1. bare Ru(0001) versus amorphous HfO2 with 6.7 OH per nm², initial uptake of tetrakis(tert-butoxo)hafnium after the inhibitor 3-hexyne (100 Pa; a layer with a one-molecule gap in each cell wherever it stays), precursor at 10 Pa: transition-state theory on optB88-vdW//r²SCAN+rVV10 (no better than guessing on published processes) (remark: r2SCAN+rVV10 missed its lab check on sticking probabilities; first steps on ideal surfaces, not a film's selectivity; one patch of a glass that a learned potential made; this approach missed its lab check on selectivity; uptake on Ru(0001) is rough) log10 of the uptake rate on Ru(0001) over that on HfO2 (150 °C) -14.4, log10 of the uptake rate on Ru(0001) over that on HfO2 (250 °C) -13.5, log10 of the uptake rate on Ru(0001) over that on HfO2 (350 °C) -12.8